Formula, Symmetry, Case, Theory, Energy of formation [eV]
GeNb2Sb2Si, #115, "neutral Ge interstitial, 24-atom supercell, elemental reference states", r2SCAN+SOC, 5.30